Compound	Symmetry	Functional	Remark	E$_f$ [eV/atom]
Sn$_5$Co$_2$LuLa$_3$	No. 8	BLYP	doubtful: it includes the strain energy of another functional's geometry	-0.36